## Hg3Zn4Te7 (space group R3m, no. 160), R3m order with 14% unlike pairs
r²SCAN results
ΔE relative to the R3m ordered structure (43% unlike pairs): 0.236 meV per atom